DFT results

Rh2NiTi in P4/mmm, (100) face | DFT (r2SCAN) | surface formation energy: 2.56 J/m2
As2Se2S in Pnma | r2SCAN+D4 | density: 4.59 g cm⁻³ | ΔE vs. competing phases: 42 meV per atom
ordered Hg0.5Cd0.5Te0.25Se0.75 in C2, (101) face | r2SCAN+rVV10 | surface formation energy: 0.43 J/m2
CuTcO4 in P3121 | r2SCAN+U | formation enthalpy: -1.35 eV atom⁻¹
As6O4Se5 in Pmn21 | r2SCAN+rVV10 | density: 4.35 g cm⁻³ | ΔE vs. competing phases: 54 meV per atom | cohesion energy: 3.48 eV atom⁻¹
FeIr8 in I4/mmm, neutral Fe vacancy, Fe-rich | DFT (r2SCAN) | defect formation enthalpy ΔHf: 2.50 eV
CHS3 in P21 | r2SCAN+rVV10 | magnetic moment per atom: 0.00 μB/atom
Ca4Cu3Ga in Pm | DFT (r2SCAN) | average volume per atom: 24.4 A^3/atom
Ir4Sr5As4Br2F4 in P4/nmm | r2SCAN+rVV10 | average volume per atom: 19.5 A^3/atom
pre-perovskite lead titanium oxide | hybrid DFT (HSE06) | theoretical bandgap energy: 3.61 eV
In2Fe5Ti6 in Cmmm | DFT-PBEsol | density: 7.14 g cm⁻³ | ΔE vs. competing phases: 43 meV per atom | density of states at the Fermi level: 0.53 per eV per atom
Sn2NiLa in Cmcm, (110) face, ISPIN = 1 | DFT (r2SCAN) | vacuum work function: 3.29 eV